Computed values

A neutral Zn-on-S antisite defect in Zn2SSe in P-4m2 (relative to the pure elements, supercell of 32 atoms) was studied in DFT-PBE, where its formation energy equals 4.4 eV.
Within PET-OMat-S (machine-learned potential), a neutral Sb-on-Se antisite defect in SbTaS2Se2 in P-6m2 (relative to the pure elements, supercell of 24 atoms) (remark: doubtful: it includes the strain energy of another functional's geometry) is found to have a formation energy of 1.4 eV.
Within SevenNet-l3i5 (machine-learned potential), a neutral interstitial H atom in Ta2ZrC3 in P-3m1 (relative to the pure elements, supercell of 24 atoms) is found to have a formation energy of 1.7 eV.
A neutral vacant S site (site 5 of 5) in Zn3Cd2S5 in Cm (relative to the pure elements, supercell of 30 atoms) was studied in MACE-MPA-0 (machine-learned potential), where its formation energy equals 3.6 eV.
Within PBE+D3, a neutral In-on-As antisite defect in GaIn3As4 in P-43m (relative to the pure elements, supercell of 32 atoms) (remark: doubtful: it includes the strain energy of another functional's geometry) is found to have a formation energy of 2.0 eV.
A neutral N-on-Al antisite defect in GaAlN2 in P3m1 (relative to the pure elements, supercell of 36 atoms) was studied in PET-OMat-S (machine-learned potential), where its formation energy equals 8.9 eV.
A neutral Te vacancy in a sheet of HfTe2 (36-atom cell, Te-rich) was studied in PET-OMAD-S (machine-learned potential), where its formation energy equals 2.4 eV.
Within PET-OMAD-S (machine-learned potential), a neutral Hf-on-Ti antisite defect in TiHfN2 in Pmmn (relative to the pure elements, supercell of 32 atoms) is found to have a formation energy of 0.1 eV.
Within DFT-PBE, a neutral vacant O site (next to 6 Sr) in CaSr2O3 in P-3m1 (-2.4% biaxial strain in the (0001) plane (cubic {111}), 24-atom supercell, referenced to the pure elements) is found to have a formation energy of 6.6 eV.
A neutral Se-on-Pt antisite in a sheet of SnPtTeSSe2 (36-atom cell, from the pure elements) was studied in DFT-r2SCAN (remark: doubtful: it includes the strain energy of another functional's geometry), where its formation energy equals 2.1 eV.
A neutral Si vacancy in chalcopyrite MgSiN2 in I-42d (32-atom cell, from the pure elements) was studied in MACE-MPA-0 (machine-learned potential), where its formation energy equals 12.1 eV.
A neutral vacant N site (site 3 of 4) in Al3InN4 in P3m1 (relative to the pure elements, supercell of 32 atoms) was studied in PBE+D3 (remark: doubtful: it includes the strain energy of another functional's geometry), where its formation energy equals 5.8 eV.
A neutral vacant Ga site (site 2 of 3) in Ga3AlAs2Bi2 in P3m1 (relative to the pure elements, supercell of 32 atoms) was studied in DFT (LDA) (remark: doubtful: it includes the strain energy of another functional's geometry), where its formation energy equals 1.7 eV.
A neutral O vacancy (site 3 of 6) in Zr3HfO8 in Amm2 (24-atom cell, from the pure elements) was studied in DFT-PBEsol, where its formation energy equals 6.0 eV.
Within DFT-PBEsol, a neutral vacant C site (site 1 of 2) in SnC in P6_3mc (supercell size: 32 atoms, chemical potential limit: Sn-rich) is found to have a formation energy of 1.9 eV.
Within DFT-PBE, a neutral Ta-on-Nb antisite defect in NbTa7 in Im-3m (supercell size: 32 atoms, chemical potential limit: Ta-rich) is found to have a formation energy of 0.0 eV.